low-density amorphous InGaZnO$_{4}$ (5.53 g/cm³), random O atom, non-defective
functional: r2SCAN with a full core hole
remark: such values missed their lab check; a learned potential made the glass
O K-edge XAS onset energy averaged over 32 sites (at a cross section of 0.25 Mb, broadened by 1 eV, aligned to the experimental ZnO peak): 531.98 eV
O K-edge onset (σ = 0.25 Mb, 1 eV broadening, calibrated to expt. ZnO peak, min. of 32 sites): 531.35 eV
maximum O K-edge absorption onset over 32 sites (cross-section threshold 0.25 Mb, 1 eV broadening, calibrated to the measured ZnO peak): 532.75 eV
1σ(E$_{onset}$) for O K-edge absorption over 32 sites: 0.43 eV
mean O K-edge leading-edge position at 0.25 Mb for the 4 sites with 2 In and 1 Ga in the first coordination shell (1 eV broadening, calibrated to the experimental ZnO peak position): 531.87 eV
arithmetic mean of the oxygen K-edge onsets of the 3 sites with bonds to 2 indium, 1 gallium and 1 zinc atoms (defined at 0.25 Mb, 1 eV spectral broadening, energy axis calibrated with the measured ZnO peak): 532.12 eV